DFT results

Crystal	Case	Functional	Remark	Zn 1s binding energy shift in the initial-state approximation, relative to the Zn mean in the pristine film [eV]	Initial-state ΔBE(Zn 1s) vs. the same atom without the defect [eV]
low-density amorphous structure of InGaZnO4 at 5.53 grams per cubic centimetre	Zn atom (bonded to 4 O; 3.67 Å from the defect) at an O vacancy (charge +2; the missing O was bonded to 2 In and 1 Zn; nearest metals In at 2.2 Å, In at 2.4 Å, Zn at 2.6 Å, Zn at 3.7 Å and Zn at 3.7 Å)	DFT (r2SCAN)	not checked against measurements; a learned potential made the glass; without the cell's charged background, about 0.2 eV higher per unit of positive charge; with the core hole its sign may differ	-0.26	0.07